Simulation summary

Within r²SCAN, AgCu2O2(SO4)2 (space group #12) is found to have a number of 2p electrons per oxygen atom in filled states of 4.8 and an occupied O 2p band center relative to the Fermi level of -3.77 eV.
intermetallic Ba5Hg (space group #12) was studied in r²SCAN, where its number of 5p electrons per barium atom in filled states equals 6.0, its occupied Ba 5p band center relative to the Fermi level equals -14.65 eV, its number of 5d electrons per mercury atom in filled states equals 10 and its occupied Hg 5d band center relative to the Fermi level equals -7.35 eV.
the lanthanum iron cobalt boride LaFeCoB2 (space group #119) was studied in r²SCAN, where its number of 5d electrons per lanthanum atom in filled states equals 2.0, its occupied La 5d band center relative to the Fermi level equals -2.81 eV, its number of 4f electrons per lanthanum atom in filled states equals 0.2, its occupied La 4f band center relative to the Fermi level equals -2.04 eV, its number of 3d electrons per iron atom in filled states equals 6.9 and its occupied Fe 3d band center relative to the Fermi level equals -1.86 eV.
intermetallic MgTiCoRh (space group #216) was studied in r²SCAN, where its number of 3d electrons per titanium atom in filled states equals 2.9, its occupied Ti 3d band center relative to the Fermi level equals -2.17 eV, its number of 3d electrons per cobalt atom in filled states equals 8.0, its occupied Co 3d band center relative to the Fermi level equals -1.69 eV, its number of 4d electrons per rhodium atom in filled states equals 8.5 and its occupied Rh 4d band center relative to the Fermi level equals -2.99 eV.